gaseous SeOBr2⁺, doublet, cation of: dibromooxoselenium; ωB97X-D3(BJ); zero-point energy 0.112 eV
amorphous In-Ga-Zn-O (In:Ga:Zn = 2:2:1), In atom (bonded to 5 O at 2.11 to 2.25 Å), melt-quench model no. 6, without defects; HSE06 on r2SCAN geometries (remark: such values missed their lab check, which had only other elements; a learned potential made the glass); quadrupole coupling C_Q of ¹¹⁵In -180 MHz
gas-phase dissociative electron attachment e⁻ + Mo(EtCp)(CO) → Mo(CO)⁻ + EtCp; r2SCAN-D4//ωB97X-D3(BJ) (remark: not checked against measurements; a ground state's spin is unsure); thermochemical threshold energy at 0 K 3.07 eV
perovskite CaHfO3, (001) film at +3% biaxial strain, space group P21/m, pseudocubic axes a ≤ b; PBEsol (remark: the same calculation in PBEsol on the r2SCAN+rVV10 structure missed its lab check); optical permittivity along a 4.47; optical permittivity along b 4.43; optical permittivity along c 4.42
low-density amorphous InGaZnO4 (5.53 g/cm³), Ga atom (bonded to 4 O; 3.27 Å from the defect) at an O vacancy holding one H (charge -1; as H on metal; the missing O was bonded to 1 Ga and 3 Zn; nearest metals Zn at 2.0 Å, Ga at 2.2 Å, Zn at 2.5 Å, Zn at 2.5 Å and Zn at 2.7 Å); LAK on r2SCAN geometries (remark: such values missed their lab check; a learned potential made the glass; it may ionize in a larger cell; metals trap two of the electrons, and in HSE06 such forms are almost never as stable as charge +1); quadrupole coupling C_Q of ⁷¹Ga 6.8 MHz
aqueous cleavage of the Si-O bond of Si(OSiH3)2(OH)-OSiH3 (a cluster model of SiO2) by water (helped by NH4⁺), 3 added explicit waters, c(etchant) = 1 mol/L, along the associative path; r2SCAN-D4/SMD//B3LYP-D4 (remark: this method missed its lab check); Gibbs energy barrier at 25 °C (largest rise from the reactants or any minimum reached first) 77.6 kJ/mol; log10 of the Eyring rate per bond in s⁻¹ (25 °C, 1 mol/L of etchant) -0.8
interstitial H in amorphous In-Ga-Zn oxide (In:Ga:Zn = 1:1:4), 24 sampled sites that can trap electrons, Fermi level at the conduction band minimum; HSE06 (remark: a learned potential made the glass); share of sites whose stable charge is +1 96 %; share of sites whose stable charge is -1 4 %
N dangling bond (backed by three Ga) with added H near the interface of SiO2 on the polar faces of Al0.25Ga0.75N, 1.1 Å inside Al0.25Ga0.75N from interface 2, SiO2/Al0.25Ga0.75N on the (000-1) N face; r2SCAN (remark: one site in one model; this method missed its lab check); N-H bond length (charge state 0) 1.019 Å; harmonic N-H stretch wavenumber (charge state 0) 3425 cm-1; anharmonic N-H stretch wavenumber (charge state 0) 3259 cm-1; harmonic N-D stretch wavenumber (charge state 0) 2503 cm-1; anharmonic N-D stretch wavenumber (charge state 0) 2414 cm-1
the gas-phase reaction ZrBr(OMe)3 → Zr(OMe)3 + Br; r2SCAN-D4//PBE0-D3(BJ) (remark: not checked against measurements); bond dissociation enthalpy at 298 K 436.7 kJ/mol
α-cristobalite SiO2(101) with 4.9 single silanols per nm², reaction O-H* + SiH3(NSi2H6) → O-SiH2(NSi2H6)* + H2 (first ligand exchange), 1.63 nm² cell; HSE06-D3(BJ)//r2SCAN+rVV10 with a CCSD(T) cluster correction (remark: not checked against measurements; includes a rearrangement after desorption); desorption energy of the gaseous product -0.14 eV
hydroxylated wurtzite ZnO(0001), with 5.6 bridging OH per nm², reaction O-H* + Hf(NEtMe)4 → O-Hf(NEtMe)3* + HNEtMe (first ligand exchange), 1.08 nm² cell; RPBE//r2SCAN+rVV10 (remark: r2SCAN+rVV10 missed its lab check on barriers; crowded by its periodic images; other bonds change too; the polar slab has an unscreened field); activation barrier (from the start of the path) 0.31 eV; transition-state energy (relative to the separated reactants) 0.55 eV; reverse barrier (from the adsorbed products) 0.75 eV
hydroxylated monoclinic ZrO2(-111), with 4.5 bridging OH per nm², band of the symmetric C-H stretch of CH3 bonded to Si (3 modes per cell) at the reacting site after the step O-H* + SiMe3(NMe2) → O-SiMe3* + HNMe2, 1.3 nm² cell; r2SCAN+rVV10 (remark: such values missed their lab check in r2SCAN+rVV10; the product may have lower forms); harmonic wavenumber of the band's lowest mode 2998 cm-1; harmonic wavenumber of the band's highest mode 3008 cm-1
the aqueous cleavage of the Si-N bond of SiF3-NHSi(OH)3 (a cluster model of silicon nitride) by HF2⁻, 3 further explicit waters, etchant at 1 mol/L, associative path; r2SCAN-D4/SMD//B3LYP-D4 (remark: this method missed its lab check; the vibrations don't confirm a saddle); Gibbs energy of the first transition state relative to the separated reactants (Si-F forms and H transfer, 25 °C) 11.4 kJ/mol
diamond cubic Si (Fd-3m), Co on Si's site, neutral, 1 unpaired electron; HSE06 (partly with r2SCAN force constants) + T-matrix and Boltzmann transport (remark: the same calculation in r2SCAN missed its lab check; leaves out scattering by the defect's spin or reorientation; rough, as its electronic state depends on the k-points); lattice thermal conductivity at 300 K (1e17 defects/cm³) 171 W/(m K); lattice thermal conductivity at 300 K (1e18 defects/cm³) 155 W/(m K); lattice thermal conductivity at 300 K (1e19 defects/cm³) 110 W/(m K); lattice thermal conductivity at 300 K (1e20 defects/cm³) 47.4 W/(m K)
amorphous Ga-Zn oxide (Ga:Zn = 1:1), Ga atom (neighbours O at 1.77 and 1.83 Å; H at 1.75 Å; nearest metal Zn at 2.62 Å; 1.63 Å from the defect) with the most spin in its sphere at an O vacancy holding one H (charge 0; as H on metal; the missing O was bonded to 2 Ga and 1 Zn; nearest metals Ga at 1.6 Å, Ga at 1.9 Å, Zn at 2.5 Å, Zn at 3.0 Å and Zn at 3.3 Å); HSE06 on r2SCAN geometries (remark: a learned potential made the glass; this form is never the stable one in HSE06); net s spin on the atom (in its PAW sphere) 0.110 electrons; net p spin on the atom (in its PAW sphere) 0.117 electrons; net d spin on the atom (in its PAW sphere) 0.008 electrons
BF2-OSi(OH)3 in an aqueous medium, reactant, before attack at the bond written as a dash; ωB97M-V/SMD//B3LYP-D4; B-O Wiberg bond order (bond to the leaving group) 1.03; intrinsic atomic orbital charge on the central B 1.18 e; intrinsic atomic orbital charge on the leaving O -0.87 e; HOMO energy -11.896 eV; LUMO energy (may be a diffuse state) 0.485 eV